OsOCl2 [Immm] was studied in HSE06+D3(BJ), where its theoretical band-gap energy equals 0.00 eV. The (010) surface of Ru2CoNiGe4 [Cm] (5.6 Å film) was studied in HSE06, where its theoretical band-gap energy equals 0.00 eV.